Computed values

Crystal  System  Functional  Remark  Outward kinetic energy left to the fragment of 1 Al and 1 Cl once it has escaped (estimated after a recoil of 5.922 eV) [eV]  Outward kinetic energy left to the fragment of 1 Al and 1 Cl once it has escaped (estimated after a recoil of 6.352 eV) [eV]  Outward kinetic energy left to the fragment of 1 Al and 1 Cl once it has escaped (estimated after a recoil of 7.016 eV) [eV]
initially bare Al(100), then modified (added Cl: 12.6 per nm²)  recoil ejection of AlCl from the surface, kick along the outward normal to the group fragment of 1 Al and 1 Cl as a whole with ligands that it shared with its neighbours, which has 4 Al-Al and 1 Cl-Al bonds to the surface and whose Al lies 3.74 Å below the highest atom, 1.27 nm² cell at 0 K  r2SCAN molecular dynamics  not checked against measurements  0.26  0.64  1.23